DFT results

With GGA-PBEsol, we obtain for Mn5Pt6Co (No. 65) an electronic density of states near the Fermi level (within about 0.4 eV) of 0.957 states/eV per atom, a spin polarization near EF of 10.01 % and a maximum site-projected spin moment of 3.594 Bohr magnetons.
Calculations on Cd3SSe2 (No. 156) with GGA-PBEsol yield a theoretical energy gap of 0.56 eV.
Calculations on Rb3SbF6 (R3) (+1% biaxial strain in the (0001) plane) with SevenNet-l3i5 (machine-learned potential) yield a V/N of 22.2 Å³ per atom.
With GGA-PBEsol, we obtain for Cd3BeMg2Se6 (No. 156) a Debye temperature from elastic constants of 205.8 K.
With GGA-PBEsol, we obtain for In2B2As3Bi (No. 42) a V/N of 21.9 Å³ per atom.
Calculations on RuAgKCl6 (No. 149) with GGA-PBEsol yield a V/N of 27.5 Å³ per atom.
Calculations on Ba2SbAsO6 (No. 8) with GGA-PBEsol yield a CBM effective mass of 0.27 mₑ.
Calculations on NiIrMnCr (No. 47) with r2SCAN meta-GGA (remark: not the ground state; doubtful) yield a formation enthalpy of 0.12 eV atom⁻¹.